| formula | space group | theory | remark | result |
|---|---|---|---|---|
| Mo6 Ti1 V5 | Immm | r2SCAN meta-GGA | - | principal component of the electric field gradient at the titanium site -0.33 ×10²¹ V/m²; η of the EFG at Ti 0.61; absolute value of the nuclear quadrupole coupling constant of titanium 1.96 MHz; highest nuclear quadrupole resonance frequency of titanium 0.404 MHz |
| Pt5 Sc4 | P6_3/mcm | r2SCAN meta-GGA | - | average Bader charge of Sc 1.66 e; average Bader charge of Pt -1.33 e |
| As1 N2 S1 Ti4 | P-6m2 | r2SCAN meta-GGA | metallic, and in good metals electrons carry most of the heat | electronic part of the thermal conductivity at 300 K derived from the electrical resistivity via the W–F law 31 W/m-K; bulk/shear modulus ratio 1.49; speed of longitudinal sound waves 8.18 km/s; vt 4.87 km/s; average sound velocity 5.39 km/s; TD 692 K; minimum phonon thermal conductivity 1.9 W/m-K |
| Sb2 Sr2 Zn1 | Ibam | HSE06 hybrid DFT | - | computed electronic band gap 0.43 eV |
| Bi1 I6 Tl1 V1 | P312 | r2SCAN+U+rVV10 | - | cell volume per atom 41.4 Å³ per atom |
| Mg2Au6Sn | C2/m | r2SCAN meta-GGA | - | cell volume per atom 18.3 Å³ per atom |
| Fe2Mo2O7(SeO3)2·H2O | C2/c | r2SCAN+U | - | magnetic moment 0.00 μ_B/atom |
| Au8 Ga1 In2 | Immm | r2SCAN meta-GGA | - | optical absorption per unit volume of a small spherical particle in water between 400 and 700 nm 18 μm²/μm³; optical absorption per unit volume of a small spherical particle in water between 700 and 1350 nm 3.3 μm²/μm³ |
| Ca3 Sn2 Sr1 | Pmc2_1 | r2SCAN meta-GGA | - | r2SCAN gap without SOC 0.51 eV |
| Br1 Cs1 I1 In1 | Pm | r2SCAN+rVV10 | - | hull distance 83 meV/atom; E_coh 2.80 eV per atom; ρ_calc 4.39 g/cm³; formation energy E_f calculated with spin–orbit coupling (SOC) -1.199 eV per atom |
| NiRh3In4 | I4/mmm | r2SCAN meta-GGA | - | imaginary part of the interband dielectric function at 3 eV 9.2; imaginary part of the interband dielectric function at 5 eV 9.6 |
| La12InSn3 | P4/mmm | r2SCAN meta-GGA | - | average Bader charge of La 0.61 e; average Bader charge of In -1.77 e; average Bader charge of Sn -1.85 e |
| In2 La2 Zn15 | R-3m | r2SCAN meta-GGA | - | cell volume per atom 17.2 Å³ per atom |
| Nd4Zr3O12 | P-1 | r2SCAN meta-GGA | - | density-of-states mass of conduction electrons 2.5 m₀; electron effective density of states (Nc) at 300 K 9.7e+19 per cm³; energy separation between the two lowest conduction bands 0.39 eV; hole effective mass 5.8 m₀; density of states effective mass of holes 11 m₀; effective valence band density of states (300 K) 8.8e+20 per cm³ |
| La2 Si3 Zn6 | P-62m | r2SCAN meta-GGA | - | ε1 at 633 nm 13; absorptive part ε2 of the complex permittivity for 633 nm light 34 |
| Cl6 K1 Pa1 | C2/m | r2SCAN+rVV10 | - | centre of gravity of the occupied Cl 3p states with respect to the top of the valence band -1.33 eV |
| AlNS2Cl4 | Pnma | r2SCAN+rVV10 shifted to the HSE06 gap | - | refractive index along the a axis at 589 nm 1.77; RI at 589 nm (along b) 1.75; n (E ∥ c, λ = 589 nm) 2.99 |
| Rb3InH6 | Cmc21 | r2SCAN shifted to the HSE06 gap | - | refractive index along the a axis at 589 nm 1.67; RI at 589 nm (along b) 1.67; n (E ∥ c, λ = 589 nm) 1.66 |
| Cl8 Tl1 V2 | C2/m | r2SCAN+U+rVV10 | - | N(EF) with SOC 0.46 per eV per atom |
| MnNi6As | P4/mmm | r2SCAN meta-GGA | - | bulk elastic modulus 191 GPa |
| La13 Mg2 | P-1 | r2SCAN meta-GGA | - | La 5d projected DOS at the Fermi level (states/eV per La atom) 1.12; La 4f projected DOS at the Fermi level (states/eV per La atom) 0.12 |
| Ni3 P3 Zr2 | Pnma | r2SCAN meta-GGA | metallic, and in good metals electrons carry most of the heat | Wiedemann–Franz estimate of the electron thermal conductivity in PBEsol at 300 K 9.4 W/m-K; bulk/shear modulus ratio 1.90; speed of longitudinal sound waves 6.82 km/s; vt 3.79 km/s; average sound velocity 4.23 km/s; TD 523 K; minimum phonon thermal conductivity 1.4 W/m-K |
| SrRh2Si | Pmmn | r2SCAN meta-GGA | - | average Bader charge of Sr 1.30 e; average Bader charge of Rh -0.96 e; average Bader charge of Si 0.62 e |
| Cu2 Fe1 Pt5 | I4/mmm | r2SCAN meta-GGA | - | N(EF) with SOC 0.56 per eV per atom; cohesive energy including spin-orbit coupling 4.98 eV per atom |
| SrY5 | Amm2 | r2SCAN meta-GGA | - | 4d orbital population per Y atom (occupied states) 2.0; DOS-weighted average of E − EF over occupied Y 4d states -0.88 eV |
| Bi1 Rh1 Sb1 | P2_1/c | r2SCAN meta-GGA | - | Rh 4d projected DOS at the Fermi level (states/eV per Rh atom) 0.078; Bi 6s projected DOS at the Fermi level (states/eV per Bi atom) 0.010; Bi 6p projected DOS at the Fermi level (states/eV per Bi atom) 0.091; Sb 5s projected DOS at the Fermi level (states/eV per Sb atom) 0.016; Sb 5p projected DOS at the Fermi level (states/eV per Sb atom) 0.078 |
| Bi2 Li3 Tb1 | P-3m1 | r2SCAN meta-GGA | - | CIELAB lightness 71; colour parameter a* 5; CIE 1976 b* coordinate -1; colour coordinate C* (CIELAB) 5 |
| B12 H12 Li2 | P2_1/c | r2SCAN meta-GGA | - | heat of formation -0.35 eV per atom |
| B2 Nb1 Ni2 | I4/mmm | r2SCAN meta-GGA | metallic, and in good metals electrons carry most of the heat | bulk/shear modulus ratio 1.60; speed of longitudinal sound waves 8.07 km/s; vt 4.72 km/s; average sound velocity 5.23 km/s; TD 731 K; minimum phonon thermal conductivity 2.1 W/m-K |
| Co3 Mg2 O8 | P6_3mc | r2SCAN+U | - | Weiss temperature 85 K |
| Al2 O1 Ti6 | P-3m1 | r2SCAN meta-GGA | - | absolute value of the nuclear quadrupole coupling constant of aluminum 1.20 MHz; highest nuclear quadrupole resonance frequency of aluminum 0.361 MHz; principal component of the electric field gradient at the oxygen site -0.84 ×10²¹ V/m²; η of the EFG at O 0.00; absolute value of the nuclear quadrupole coupling constant of oxygen 0.522 MHz; highest nuclear quadrupole resonance frequency of oxygen 0.157 MHz |
| Ca6 Te5 | C2/m | r2SCAN+rVV10 | - | computed minimum vertical gap between the valence and conduction bands 0.56 eV; computed band gap with SOC 0.46 eV |